- monoclinic Hg3PI3 (space group No. 6): DFT (r2SCAN) (remark: without LO-TO splitting) ω_max(Γ) 331 1/cm
- rhombohedral SnPb4S4Se (space group No. 166), (0001) in-plane biaxial strain of +1%: GAM (remark: without LO-TO splitting) ω_max(Γ) 211 1/cm